Relaxed structures from a DFT study of interstitial H at the Ga core of the perfect 60° dislocation in GaAs (F-43m)

They can include metastable forms and reference structures, such as a clean host or a free molecule. Learned potentials proposed many of the starting structures, and made any amorphous part.

The defect in the dipole's cell (As288Ga288H), relaxed in r2SCAN:
577
Lattice="18.9511 -19.7375 -0.8986 22.6495 19.7375 0.508 0 0 16.0337" pbc="T T T"
As 24.838 -0.431 -0.205
Ga 27.073 0.485 -0.231
As 23.016 -3.706 0.013
Ga 18.334 -2.88 -0.004
Ga 25.326 -2.87 0.023
Ga 23.182 -6.17 0.14
As 16.096 -3.755 0.083
As 20.649 -16.856 0.202
Ga 23.027 -16.022 0.201
As 23.191 -13.555 0.233
Ga 25.555 -12.761 0.25
As 25.608 -10.27 0.229
Ga 20.927 -9.451 0.22
As 20.873 -6.99 0.161
As 27.961 -6.914 0.207
Ga 16.265 -6.197 0.221
As 30.351 -3.427 0.189
Ga 16.123 -16.037 0.257
As 16.278 -13.583 0.322
Ga 18.58 -12.741 0.261
As 18.623 -10.285 0.264
Ga 27.955 -9.432 0.27
Ga 30.306 -5.979 0.269
Ga 14.063 -9.488 0.384
As 14.009 -7.064 0.388
Ga 11.644 -3.018 0.412
As 11.138 -0.644 0.385
As 11.78 -10.3 0.513
Ga 32.92 -2.763 0.456
Ga 9.474 -6.37 0.62
As 33.678 -0.38 0.593
As 40.453 -0.436 0.64
Ga 36.028 0.428 0.627
As 7.161 -7.05 0.725
As 9.471 -3.987 0.744
As 36.469 2.866 0.829
Ga 5.173 -2.853 0.873
Ga 1.214 0.444 1.035
Ga 32.102 3.938 1.036
Ga 34.431 7.028 0.964
As 5.713 -0.437 1.068
Ga 8.138 0.334 1.066
As 8.822 2.747 1.136
As 32.12 6.333 1.076
Ga 29.812 10.279 1.168
As 29.89 3.043 1.298
Ga 11.356 3.455 1.266
As 11.314 6.006 1.251
Ga 13.65 6.928 1.33
Ga 27.555 7.086 1.263
As 13.656 9.449 1.276
As 27.515 9.505 1.267
Ga 16.002 10.27 1.346
As 16.066 12.755 1.342
Ga 25.33 13.595 1.341
As 18.404 6.152 1.414
As 25.312 6.179 1.373
Ga 20.711 6.981 1.415
As 20.668 9.443 1.379
Ga 22.972 10.281 1.357
As 23.027 12.74 1.378
Ga 18.425 13.554 1.387
As 18.634 16.018 1.44
As 25.506 16.047 1.416
As 14.444 -0.541 1.546
As 16.251 2.836 1.469
As 23.214 2.859 1.528
Ga 18.555 3.686 1.503
Ga 25.461 3.728 1.459
Ga 21.005 16.865 1.453
Ga 16.674 0.387 1.672
Ga 23.615 0.416 1.748
As 21.356 -0.441 1.754
As 28.286 -0.365 1.82
As 19.515 -3.716 2.022
Ga 21.793 -2.882 1.987
As 26.601 -3.661 2.069
Ga 14.931 -2.927 2.069
Ga 28.947 -2.761 2.119
As 17.205 -16.883 2.249
Ga 19.537 -16.022 2.214
Ga 22.039 -12.733 2.238
As 22.092 -10.268 2.227
Ga 24.422 -9.452 2.223
As 17.418 -7.015 2.225
As 24.386 -6.978 2.161
Ga 19.697 -6.172 2.157
Ga 26.713 -6.135 2.187
Ga 30.368 0.765 2.176
As 19.71 -13.564 2.259
Ga 15.177 -12.736 2.341
As 29.118 -10.313 2.294
Ga 17.481 -9.462 2.273
As 31.475 -6.878 2.308
As 15.197 -10.3 2.373
Ga 12.87 -6.266 2.409
Ga 33.858 -6.126 2.441
As 12.748 -3.853 2.396
Ga 10.636 -9.523 2.539
As 34.032 -3.649 2.483
Ga 36.467 -2.865 2.548
As 10.613 -7.124 2.597
Ga 32.725 0.643 2.574
As 37.026 -0.441 2.651
Ga 39.386 0.416 2.656
Ga 6.074 -6.206 2.753
Ga 8.462 -3.092 2.79
As 6.161 -3.774 2.853
Ga 35.443 3.775 2.857
As 35.538 6.201 2.943
As 2.28 -0.411 3.038
As 33.165 3.038 2.984
As 9.051 -0.725 3.093
Ga 4.655 0.44 3.071
As 5.206 2.868 3.103
Ga 7.654 3.625 3.135
Ga 30.982 7.113 3.098
As 7.76 6.116 3.16
Ga 10.139 6.896 3.234
As 30.962 9.516 3.15
As 12.667 2.708 3.31
Ga 28.761 3.943 3.258
As 28.692 6.345 3.259
Ga 12.487 10.329 3.259
Ga 26.39 10.312 3.288
As 26.424 12.748 3.329
Ga 13.146 0.238 3.428
Ga 14.988 3.639 3.429
As 14.877 6.125 3.358
As 21.881 6.158 3.425
Ga 17.206 6.966 3.404
Ga 24.163 7.004 3.378
As 17.179 9.443 3.362
As 24.111 9.456 3.355
Ga 19.508 10.263 3.382
As 19.573 12.729 3.392
Ga 21.901 13.566 3.391
Ga 24.436 16.894 3.435
As 19.765 2.857 3.534
As 26.608 2.896 3.464
Ga 22.042 3.7 3.514
As 22.102 16.025 3.452
As 17.896 -0.444 3.724
Ga 20.159 0.409 3.722
As 24.794 -0.432 3.793
Ga 27.032 0.455 3.764
As 23.008 -3.711 4.021
Ga 18.335 -2.879 4.005
Ga 25.314 -2.866 4.026
H 30.323 0.595 3.968
Ga 23.178 -6.173 4.148
As 16.097 -3.753 4.092
As 20.647 -16.858 4.213
Ga 23.026 -16.023 4.211
As 23.19 -13.556 4.242
As 25.608 -10.27 4.238
Ga 20.925 -9.454 4.228
As 20.87 -6.993 4.169
As 27.96 -6.912 4.215
Ga 16.267 -6.195 4.229
As 30.343 -3.411 4.194
Ga 16.114 -16.042 4.264
As 16.273 -13.587 4.331
Ga 25.554 -12.761 4.259
Ga 18.576 -12.743 4.269
As 18.621 -10.287 4.273
Ga 27.955 -9.429 4.279
Ga 30.301 -5.965 4.28
Ga 14.067 -9.483 4.391
As 14.011 -7.06 4.396
Ga 11.645 -3.017 4.42
As 11.139 -0.642 4.393
As 11.784 -10.29 4.52
Ga 32.908 -2.716 4.471
Ga 9.475 -6.369 4.628
As 33.563 -0.316 4.642
As 7.162 -7.048 4.734
As 40.443 -0.436 4.662
Ga 35.94 0.421 4.655
As 9.472 -3.986 4.752
As 36.46 2.854 4.834
Ga 5.174 -2.853 4.882
Ga 1.208 0.443 5.05
Ga 32.116 3.957 5.023
Ga 34.438 7.041 4.965
As 5.715 -0.437 5.077
Ga 8.139 0.334 5.074
As 8.823 2.747 5.145
As 32.129 6.351 5.07
Ga 29.812 10.281 5.177
As 29.843 3.239 5.279
Ga 11.357 3.455 5.275
As 11.315 6.006 5.26
Ga 13.651 6.928 5.338
Ga 27.55 7.097 5.283
As 13.657 9.449 5.284
As 27.514 9.514 5.283
Ga 25.331 13.594 5.35
Ga 25.45 3.736 5.444
As 18.405 6.151 5.423
As 25.309 6.186 5.382
Ga 20.712 6.98 5.423
As 20.669 9.443 5.388
Ga 16.003 10.272 5.356
Ga 22.974 10.281 5.366
As 23.029 12.739 5.387
As 16.065 12.759 5.355
Ga 18.425 13.557 5.398
As 25.507 16.046 5.425
As 16.252 2.836 5.477
As 23.208 2.86 5.538
Ga 18.556 3.685 5.512
As 18.627 16.021 5.455
Ga 21 16.864 5.465
As 14.445 -0.541 5.554
Ga 30.242 0.885 5.613
Ga 16.675 0.387 5.681
As 21.354 -0.44 5.77
As 28.205 -0.338 5.842
Ga 23.612 0.418 5.762
As 19.515 -3.717 6.032
Ga 21.793 -2.882 5.996
As 26.599 -3.652 6.072
Ga 14.931 -2.927 6.078
Ga 28.935 -2.725 6.115
Ga 19.532 -16.023 6.223
Ga 22.037 -12.733 6.246
As 22.091 -10.268 6.235
Ga 24.422 -9.451 6.231
As 17.418 -7.016 6.234
As 24.386 -6.976 6.168
Ga 19.696 -6.172 6.166
Ga 26.712 -6.128 6.193
As 17.197 -16.885 6.258
As 19.707 -13.564 6.267
Ga 15.17 -12.739 6.347
As 29.118 -10.313 6.302
Ga 17.479 -9.464 6.282
As 31.475 -6.878 6.312
As 15.195 -10.302 6.381
Ga 12.87 -6.266 6.417
As 12.748 -3.852 6.404
Ga 10.638 -9.522 6.547
Ga 33.854 -6.115 6.451
As 34.016 -3.634 6.494
As 10.614 -7.123 6.606
Ga 36.45 -2.862 6.561
Ga 32.443 0.697 6.624
As 36.981 -0.433 6.668
Ga 39.356 0.416 6.671
Ga 6.075 -6.206 6.763
Ga 8.464 -3.091 6.798
As 6.163 -3.774 6.862
Ga 35.43 3.768 6.85
As 35.53 6.196 6.946
As 2.281 -0.413 7.048
As 33.148 3.037 6.978
As 9.054 -0.725 7.101
Ga 4.657 0.439 7.08
As 5.206 2.867 7.112
Ga 7.654 3.625 7.144
Ga 30.989 7.111 7.101
As 7.76 6.116 7.169
Ga 10.139 6.896 7.242
As 30.964 9.515 7.158
As 12.668 2.708 7.318
Ga 28.73 3.965 7.277
As 28.692 6.363 7.288
Ga 12.487 10.329 7.265
Ga 26.389 10.316 7.303
As 26.424 12.751 7.341
Ga 13.147 0.238 7.436
Ga 14.988 3.639 7.437
As 14.878 6.125 7.366
As 21.88 6.159 7.436
Ga 17.207 6.966 7.412
Ga 24.16 7.005 7.388
As 17.18 9.443 7.37
As 24.111 9.457 7.365
Ga 19.509 10.262 7.391
As 19.574 12.729 7.401
Ga 21.902 13.564 7.4
Ga 24.437 16.892 7.444
As 19.764 2.857 7.544
As 26.581 2.93 7.476
Ga 22.04 3.702 7.524
As 22.103 16.023 7.46
As 17.894 -0.445 7.734
Ga 20.155 0.409 7.734
As 24.803 -0.423 7.817
Ga 27.022 0.512 7.77
As 23.013 -3.705 8.03
Ga 18.334 -2.88 8.014
Ga 25.32 -2.859 8.032
As 16.096 -3.754 8.101
As 20.644 -16.857 8.22
Ga 23.024 -16.022 8.218
As 23.189 -13.556 8.25
As 25.607 -10.271 8.246
Ga 20.925 -9.452 8.237
As 20.872 -6.991 8.178
As 27.957 -6.914 8.22
Ga 16.266 -6.196 8.238
Ga 23.18 -6.169 8.156
As 30.33 -3.423 8.191
Ga 16.107 -16.042 8.271
As 16.269 -13.586 8.338
Ga 25.554 -12.761 8.267
Ga 18.573 -12.743 8.277
As 18.621 -10.287 8.281
Ga 27.953 -9.432 8.286
Ga 30.298 -5.975 8.282
Ga 14.066 -9.485 8.399
As 14.01 -7.062 8.404
Ga 11.646 -3.017 8.429
As 11.14 -0.643 8.402
As 11.783 -10.295 8.527
Ga 32.87 -2.72 8.483
Ga 9.475 -6.369 8.637
As 33.443 -0.289 8.634
As 7.163 -7.049 8.744
As 40.437 -0.437 8.664
Ga 35.87 0.439 8.658
As 9.472 -3.986 8.762
As 36.445 2.861 8.838
Ga 5.176 -2.854 8.891
Ga 32.136 3.955 9.012
Ga 34.438 7.035 8.971
As 5.72 -0.439 9.084
Ga 8.142 0.334 9.082
Ga 1.204 0.443 9.055
As 32.127 6.347 9.079
As 8.824 2.747 9.153
As 29.888 3.143 9.227
Ga 29.814 10.28 9.187
Ga 11.357 3.455 9.283
As 11.315 6.006 9.267
Ga 13.651 6.928 9.345
Ga 27.548 7.106 9.305
As 13.656 9.449 9.29
As 27.514 9.52 9.301
As 18.405 6.15 9.432
As 25.306 6.194 9.397
Ga 20.711 6.98 9.433
As 20.67 9.442 9.397
Ga 16.002 10.273 9.363
Ga 22.974 10.279 9.376
As 23.03 12.737 9.396
As 16.065 12.761 9.359
Ga 18.425 13.557 9.405
Ga 25.332 13.592 9.362
As 25.509 16.044 9.433
As 16.252 2.835 9.487
Ga 18.556 3.685 9.522
Ga 25.439 3.747 9.468
As 18.626 16.021 9.459
Ga 20.999 16.863 9.471
As 14.444 -0.542 9.564
As 23.203 2.862 9.552
Ga 16.674 0.387 9.691
As 21.353 -0.44 9.783
As 28.261 -0.353 9.811
Ga 23.609 0.421 9.775
As 19.516 -3.716 10.041
Ga 21.795 -2.881 10.005
As 26.604 -3.651 10.08
Ga 14.931 -2.927 10.086
Ga 28.953 -2.763 10.133
Ga 30.255 0.913 10.067
Ga 19.529 -16.023 10.229
As 22.092 -10.266 10.243
Ga 24.423 -9.449 10.24
As 17.419 -7.014 10.243
As 24.389 -6.974 10.177
Ga 19.698 -6.171 10.174
Ga 26.717 -6.13 10.201
As 17.192 -16.884 10.263
As 19.706 -13.564 10.275
Ga 22.037 -12.732 10.254
As 29.118 -10.313 10.309
Ga 17.48 -9.462 10.29
As 31.476 -6.88 10.317
Ga 15.174 -12.735 10.357
As 15.197 -10.299 10.389
Ga 12.87 -6.268 10.426
As 12.748 -3.854 10.413
Ga 33.855 -6.115 10.454
As 34.016 -3.631 10.491
Ga 10.638 -9.526 10.555
As 10.613 -7.127 10.614
Ga 36.451 -2.86 10.564
As 36.958 -0.426 10.653
Ga 39.346 0.418 10.666
Ga 32.568 0.716 10.735
Ga 6.075 -6.208 10.773
Ga 8.463 -3.092 10.807
As 6.162 -3.776 10.871
Ga 35.451 3.78 10.866
As 2.289 -0.413 11.048
As 33.163 3.074 10.994
As 35.534 6.205 10.957
As 9.052 -0.726 11.11
Ga 4.661 0.44 11.084
As 5.208 2.868 11.118
Ga 30.995 7.106 11.112
Ga 7.655 3.625 11.151
As 7.76 6.116 11.177
Ga 10.14 6.896 11.25
As 30.964 9.51 11.168
As 12.667 2.707 11.327
Ga 28.767 3.912 11.256
As 28.711 6.32 11.281
Ga 12.488 10.327 11.273
Ga 26.39 10.314 11.321
Ga 13.145 0.237 11.445
Ga 14.987 3.638 11.446
As 14.877 6.124 11.374
As 21.88 6.159 11.447
Ga 17.205 6.964 11.42
Ga 24.159 7.007 11.403
As 17.18 9.441 11.375
As 24.11 9.458 11.378
Ga 19.509 10.261 11.398
As 19.575 12.726 11.406
As 26.424 12.749 11.354
Ga 21.903 13.563 11.407
Ga 24.439 16.893 11.449
As 26.6 2.917 11.477
Ga 22.041 3.702 11.539
As 22.106 16.021 11.464
As 19.764 2.857 11.556
As 17.895 -0.445 11.745
Ga 20.157 0.41 11.746
As 24.826 -0.429 11.817
Ga 27.052 0.5 11.773
As 23.016 -3.705 12.039
Ga 18.335 -2.879 12.023
Ga 25.327 -2.867 12.045
As 16.096 -3.754 12.109
As 20.647 -16.856 12.224
Ga 23.026 -16.022 12.224
Ga 20.927 -9.451 12.245
As 20.874 -6.99 12.187
As 27.959 -6.915 12.23
Ga 16.266 -6.196 12.246
Ga 23.182 -6.169 12.166
As 30.341 -3.431 12.21
Ga 16.115 -16.04 12.283
As 16.272 -13.584 12.348
As 23.19 -13.555 12.257
Ga 25.554 -12.761 12.274
Ga 18.576 -12.742 12.286
As 18.622 -10.285 12.29
As 25.608 -10.27 12.254
Ga 27.955 -9.433 12.294
Ga 30.304 -5.985 12.293
Ga 14.066 -9.486 12.409
As 14.01 -7.062 12.413
Ga 11.645 -3.019 12.437
As 11.139 -0.645 12.41
As 11.782 -10.296 12.538
Ga 32.888 -2.739 12.493
Ga 9.474 -6.372 12.646
As 40.453 -0.438 12.649
As 33.518 -0.319 12.696
Ga 35.927 0.438 12.683
As 7.162 -7.054 12.752
As 9.471 -3.989 12.77
Ga 5.175 -2.853 12.899
As 36.453 2.866 12.855
Ga 32.136 3.952 13.042
Ga 34.438 7.034 12.986
As 5.717 -0.437 13.093
Ga 8.14 0.334 13.091
Ga 1.215 0.444 13.051
As 32.127 6.345 13.095
As 8.823 2.747 13.161
As 29.898 3.109 13.247
Ga 29.813 10.274 13.196
Ga 11.357 3.455 13.291
As 11.314 6.005 13.276
Ga 27.567 7.065 13.31
As 13.656 9.448 13.299
As 27.521 9.49 13.305
As 18.402 6.151 13.44
As 25.313 6.183 13.403
Ga 13.65 6.927 13.354
Ga 20.709 6.981 13.442
As 20.667 9.443 13.406
Ga 16.003 10.269 13.368
Ga 22.971 10.281 13.386
As 23.028 12.739 13.405
As 16.068 12.755 13.36
Ga 18.427 13.554 13.409
Ga 25.329 13.598 13.369
As 25.507 16.049 13.442
As 16.249 2.835 13.495
Ga 18.553 3.685 13.531
Ga 25.461 3.736 13.482
As 18.633 16.018 13.456
Ga 21.005 16.863 13.474
As 14.442 -0.542 13.571
As 23.218 2.859 13.558
Ga 16.671 0.387 13.699
As 21.368 -0.438 13.788
As 28.283 -0.357 13.828
Ga 23.631 0.418 13.784
As 19.518 -3.715 14.049
Ga 21.797 -2.88 14.014
As 26.609 -3.653 14.093
Ga 14.93 -2.928 14.095
Ga 30.296 0.882 14.113
Ga 19.539 -16.02 14.237
Ga 24.425 -9.449 14.248
As 24.39 -6.973 14.186
Ga 19.698 -6.17 14.182
Ga 26.719 -6.132 14.212
Ga 28.96 -2.768 14.151
As 17.206 -16.881 14.271
As 19.711 -13.562 14.283
Ga 22.04 -12.731 14.262
As 22.094 -10.265 14.252
As 29.118 -10.314 14.318
Ga 17.481 -9.461 14.299
As 17.419 -7.014 14.251
As 31.478 -6.885 14.328
Ga 15.176 -12.734 14.368
As 15.197 -10.299 14.399
Ga 12.869 -6.269 14.435
As 12.747 -3.855 14.422
Ga 33.861 -6.134 14.459
As 34.037 -3.657 14.491
Ga 10.636 -9.528 14.566
As 10.612 -7.128 14.623
Ga 36.473 -2.87 14.568
As 37.044 -0.445 14.643
Ga 39.4 0.418 14.663
Ga 6.074 -6.206 14.779
Ga 8.463 -3.092 14.815
Ga 32.62 0.71 14.766
As 6.161 -3.775 14.879
Ga 35.452 3.781 14.884
As 33.163 3.077 15.023
As 35.535 6.205 14.97
As 9.051 -0.726 15.118
As 2.281 -0.409 15.057
Ga 4.656 0.44 15.093
As 5.206 2.868 15.126
Ga 30.993 7.102 15.128
Ga 7.654 3.625 15.159
As 7.76 6.116 15.185
As 30.962 9.506 15.178
As 12.666 2.708 15.335
Ga 28.797 3.866 15.319
As 28.72 6.286 15.296
Ga 10.139 6.895 15.259
Ga 12.488 10.324 15.282
Ga 26.389 10.314 15.314
As 14.876 6.125 15.384
Ga 17.205 6.966 15.429
Ga 24.161 7.002 15.408
As 17.178 9.443 15.385
As 24.111 9.455 15.382
Ga 19.507 10.263 15.407
As 19.572 12.729 15.415
As 26.423 12.749 15.355
Ga 21.9 13.566 15.415
Ga 13.144 0.238 15.453
As 26.61 2.902 15.493
Ga 14.986 3.639 15.454
Ga 22.045 3.7 15.543
As 21.88 6.158 15.452
As 22.104 16.025 15.473
Ga 24.436 16.896 15.459
As 19.766 2.857 15.56
As 17.894 -0.445 15.748
Ga 20.156 0.409 15.747
